{"compound": "(001)-oriented polar orthorhombic Hf0.5Zr0.5O2 (space group Pca2_1) between short-circuited titanium-terminated TiN(111) electrodes", "system": "8 cation planes thick, ordered alloy, at -1% biaxial strain, rock-salt TiN strained to fit the film, abrupt single-domain model, polarization counted from cubic fluorite", "method": "PBEsol on r²SCAN+rVV10 geometries", "remark": "not checked against measurements", "E_⊥ in the film (normal to the film plane, negative if opposing P) [MV/cm]": 0.3}